First-principles data

Formula & Symmetry & Case & Method & max. atomic spin moment m$_s$ [Bohr magnetons] & E$_{strained}$ − E$_{unstrained}$ [meV atom⁻¹] & Uniaxial stress (tension positive) [GPa] \\
\hline
Cr1 Cs1 P2 Se7 & C2 & +0.5% uniaxial deformation along [100] & GGA-PBE & 2.845 & 0.111 & 0.217 \\